the reaction MoOCl4* + BH2* → MoOCl3* + BH2Cl* on Mo(110) | optB88-vdW//rev-vdW-DF2 (remark: this method puts whole depositions too far uphill) | reaction energy (each species adsorbed separately): -0.15 eV
otherwise bare Si(001)-(2×1), reaction Cl* + H* → HCl(g) (recombinative desorption) at the two atoms of one dimer (Ge-Cl and Ge-H), 2.36 nm² cell | HSE06-D3(BJ)//r²SCAN+rVV10 (remark: not checked against measurements) | reaction energy (to the separated products): 1.93 eV | reaction energy (to the adsorbed products, before desorption): 1.57 eV | desorption energy of the gaseous product: 0.36 eV
dissociation of an adsorbed C6 chain into 2 adsorbed CCC fragments on the Ir(111) surface, chain-C6: a chain of bare carbon atoms | RPBE//rev-vdW-DF2 (remark: not checked against measurements) | reaction energy (each species adsorbed separately): 0.97 eV
surface dissociation step CH3NH2* + * → CH2NH2* + H* on Hf/N-terminated HfN(100) | rev-vdW-DF2 (remark: not checked against measurements; the program warned about an electronic state) | reaction energy (each species adsorbed separately): -0.07 eV
α-cristobalite SiO2(101) with 4.9 single silanols per nm², reaction La-O-H* + Hf(NMe2)4 → La-O-Hf(NMe2)3* + HNMe2 (next cycle's ligand exchange; following O-H* + LaCp3 → O-La(C5H5)2* + CpH and then O-La(C5H5)2* + H2O → O-La(C5H5)(OH)* + CpH and then O-La(C5H5)(OH)* + H2O → O-La(OH)2* + CpH; the grafted La is bonded to two O and two OH of the surface), 1.63 nm² cell | r²SCAN+rVV10 (remark: not checked against measurements) | reaction energy (from the separated reactants to the separated products): -1.80 eV | reaction energy (from the separated reactants to the adsorbed products, before desorption): -3.02 eV | desorption energy of the gaseous product: 1.22 eV
SiBr2I2(ads) → SiBr2I(ads) + I(ads) on Si-terminated Mo3Si(110) | rev-vdW-DF2 (remark: not checked against measurements) | reaction energy (each species adsorbed separately): -0.47 eV
dissociation of adsorbed PO into adsorbed O and P on Rh(111) | r²SCAN+rVV10//rev-vdW-DF2 (remark: not checked against measurements; the slab's lower magnetic state isn't used) | reaction energy (each species adsorbed separately): 0.17 eV
CH3 + O → CH2 + OH reaction with all species adsorbed on Ni(111) | RPBE//rev-vdW-DF2 (remark: not checked against measurements) | reaction energy (each species adsorbed separately): 0.30 eV
clean β2(2×4) reconstruction of GaAs(001), reaction 2 P (top layer) → P2(g) + a dimer vacancy (desorption of a group V dimer) at the two atoms of one dimer (bare P and bare P), the dimer is a top one, 2.55 nm² cell | rev-vdW-DF2//r²SCAN+rVV10 (remark: not checked against measurements) | reaction energy (to the separated products): 2.72 eV
reaction Ta((CH3)3CN)(N(CH3)2)3* + H* → Ta((CH3)3CN)(N(CH3)2)2* + HN(CH3)2* on Si-terminated TaSi2(10-12) | rev-vdW-DF2 (remark: this method puts whole depositions too far uphill) | reaction energy (each species adsorbed separately): -1.16 eV
amorphous Al2O3 with 7.2×10¹⁴ OH/cm², reaction Si2H6 → SiH2(SiH3)* + H*, 1.11 nm² cell | r²SCAN+rVV10 (remark: not checked against measurements; a product has no bond to the surface, and might desorb; one patch of a glass that a learned potential made; the slab has a lower form) | reaction energy (from the separated reactants to the adsorbed products): -0.24 eV
H-terminated Si(100)-(2×1), one H per dimer atom, etch step (*O)(*Si)(*SiH)SiH + H(g) → (*O)(*Si)SiH2 + *SiH• (H• breaking the Si-Si dimer bond; O inserted in one of its back bonds), 1.18 nm² cell | ωB97M-V//r²SCAN+rVV10 with a CCSD(T) cluster correction (remark: not checked against measurements) | reaction energy (from the separated reactants to the product): -1.37 eV